DFT results

LAK on r2SCAN geometries gives a Zn atom (neighbours O at 1.88, 1.91 and 1.96 Å; H at 1.57 Å; nearest metal Ga at 2.86 Å; 1.57 Å from the defect) at interstitial H (charge 0; as H on metal; nearest metals Zn at 1.6 Å, Ga at 3.5 Å, Ga at 4.1 Å, Ga at 4.2 Å and In at 4.4 Å) in underdense amorphous InGaZnO4 of density 4.75 g/cm³ (remark: a learned potential made the glass; this form is never the stable one in HSE06) a s-channel spin population in the atom's projector augmented-wave sphere of -0.014 electrons, a p component of the local spin magnetization in the PAW sphere of 0.020 electrons and a d-projected spin population within the atomic PAW sphere of 0.153 electrons.